{"formula": "m-ZrO2 (-111) slab in vacuum (P21/c, 5 cation layers)", "case": "NH substituted for O on both faces, 4 per face per 44 Å² cell", "xc": "r²SCAN+rVV10", "remark": "not checked against measurements", "tensile surface stress along the 6.76 Å in-plane lattice vector (compression negative) [N/m]": 1.29, "surface stress in the in-plane direction orthogonal to the 6.76 Å edge of the surface cell (positive values tensile) [N/m]": 1.83, "absolute in-plane shear surface stress parallel to the 6.76 Å cell edge [N/m]": 0.44}